Calculations on NbZr2Ge2 [P4/mbm, no. 127] with r2SCAN yield a formation enthalpy of -0.8 eV/atom.

Calculations on RbSeO2F [Cc] with r2SCAN yield a formation enthalpy of -1.6 eV/atom.

Calculations on BiLiSe2 [Fdd2, no. 43] with r2SCAN+rVV10 yield a formation enthalpy of -0.8 eV/atom.

Calculations on SrAgBi [P63/mmc] with r2SCAN yield a formation enthalpy of -0.7 eV/atom.

Calculations on LiCsTe [Pmma, no. 51] with r2SCAN+rVV10 yield a formation enthalpy of -1.1 eV/atom.

With r2SCAN+rVV10, we obtain for ClF [P2_1/c, no. 14] a formation enthalpy of -0.5 eV/atom.

With r2SCAN+rVV10, we obtain for MoSc2O6 [R3, no. 146] a formation enthalpy of -3.1 eV/atom.

With r2SCAN, we obtain for LiMgCuBe3 [P63mc] a formation enthalpy of 0.0 eV/atom.

With r2SCAN, we obtain for InLaSb2 [Cmcm, no. 63] a formation enthalpy of -0.8 eV/atom.

Calculations on AlCaCsTe3 [Cmcm, no. 63] with r2SCAN+rVV10 yield a formation enthalpy of -1.3 eV/atom.

Calculations on SnMgNa2S4 [I-42m, no. 121] with r2SCAN yield a formation enthalpy of -1.1 eV/atom.

With r2SCAN, we obtain for CuAc2CsTeS3 [Cmcm, no. 63] a formation enthalpy of -1.8 eV/atom.

Calculations on Mn5C2 [C2/c, no. 15] (non-spin-polarized) with r2SCAN yield a formation enthalpy of 0.3 eV/atom.

With r2SCAN+rVV10, we obtain for Ga2S3 [Imm2, no. 44] a formation enthalpy of -0.8 eV/atom. Measurements on Ga2S3 (Cc) find a formation enthalpy of -516.3 kJ/mol (298 K).

Calculations on ScTeCl [C2/m] with r2SCAN+rVV10 yield a formation enthalpy of -1.9 eV/atom.

Calculations on Bi2Pb2RaSb2 [R-3m, no. 166] with r2SCAN+rVV10 yield a formation enthalpy of -0.4 eV/atom.

With r2SCAN+D4, we obtain for GaTeCl [P1, no. 1] a formation enthalpy of -0.9 eV/atom.

With r2SCAN, we obtain for ThZn2BaO5 [P4/mmm, no. 123] a formation enthalpy of -2.7 eV/atom.

With r2SCAN, we obtain for HgK [P-1, no. 2] a formation enthalpy of -0.3 eV/atom. Experiment gives HgK (P-1) a formation enthalpy of -13.4 kcal/mol, or -0.291 eV/atom (triclinic, 298 K).

With r2SCAN, we obtain for GaRbO2 [I-42d, no. 122] a formation enthalpy of -2.0 eV/atom.

With r2SCAN, we obtain for NiSi2P3 [Cmc2_1, no. 36] a formation enthalpy of -0.3 eV/atom.

Calculations on MnNa2TeO6 [R3, no. 146] with r2SCAN+U yield a formation enthalpy of -1.8 eV/atom.

With HSE06, we obtain for SrKAs [P6_3/mmc, no. 194] a formation enthalpy of -0.9 eV/atom.

Calculations on Al2ScC2 [P-3m1, no. 164] with r2SCAN yield a formation enthalpy of -0.4 eV/atom.